| Compound | Symmetry | System | Functional | Electron work function [eV] |
|---|---|---|---|---|
| CoNi2Si6 | P-3m1 | (11-20) surface, 7.6 Å film | PBE | 4.86 |